Within PBEsol, a dilute Co impurity in Nb3AlC (space group Cmcm) is found to have a heat of solution of Co on Al's site of 0.51 eV, a heat of solution of Co on Al's site at saturation of 1.61 eV and a change of volume by one atom of Co on Al's site of -4.3 Å³.